Calculated properties

At the r²SCAN level, Rb2NaRhI4Br2 (#12) shows a volume of 38.5 Å³/atom.

According to r²SCAN, ordered CdS0.5Se0.5 (#122) has a volume of 27.1 Å³/atom.

According to HSE12s, Y2TeSe (R3m) (-0.75% uniaxial strain along [11-20]) has a volume of 26.2 Å³/atom.

At the SCAN+rVV10 level, gamma'-molybdenum monocarbide (under an applied pressure of 4 GPa) shows a volume of 10.2 Å³/atom.